Calculated properties

Task: estimate the a mean-field microkinetic model on r2SCAN+rVV10//rev-vdW-DF2 (worse than guessing on published processes) result for (MeCp)Ir(COD)-based thermal ALD of Ir on the Ir(211) substrate with H2 as the counter-reactant (doses: 10 Pa for 2 s then 100 Pa for 10 s, with 5 s purges, cod: 1,5-cyclooctadiene) (remark: this model missed its lab check; every site acts as a step edge in the model; the precursor already loosens a ligand as it lands; the model has no sink for the precursor's carbon, so any that stays limits growth; no growth of Ir, with solid C favoured; that may be false, as this functional puts deposition too far uphill).
Answer: net Ir atom uptake per ALD cycle at 100 °C 0.00 atoms/nm², net Ir atom uptake per ALD cycle at 200 °C 0.00 atoms/nm², net Ir atom uptake per ALD cycle at 300 °C 0.00 atoms/nm² and net Ir atom uptake per ALD cycle at 400 °C 0.00 atoms/nm²